Computed values

tetragonal MnHf$_2$B$_2$ (P4/mbm), (101) slab, 5.8 Å slab by HSE06 => calculated electronic band gap 0.00 eV
monoclinic ordered Si$_{0.5}$Ge$_{0.25}$Sn$_{0.25}$ (P2/m), (100) slab, H-terminated 13.3 Å slab by HSE06 => calculated electronic band gap 0.68 eV
orthorhombic Ni$_2$Ta$_2$GeSi (Pmc2$_1$), (110) slab, 9.8 Å slab by HSE06 => calculated electronic band gap 0.00 eV
hexagonal GaIrV (P-62m), (10-10) slab, 18.6 Å slab by HSE06 => calculated electronic band gap 0.00 eV
cubic Al$_2$RhRu (Fm-3m), (110) slab, 8.4 Å slab by HSE06 => calculated electronic band gap 0.00 eV
trigonal Cd$_2$BaN$_2$ (P-3m1) by HSE06 => calculated electronic band gap 0.75 eV
monoclinic BaCa$_2$La$_3$Ge$_3$Sn$_3$ (C2) by HSE03 => calculated electronic band gap 0.00 eV
Ti3RuPd4 (P4/mmm), (110) surface, 6.7 Å film by HSE06 => calculated electronic band gap 0.00 eV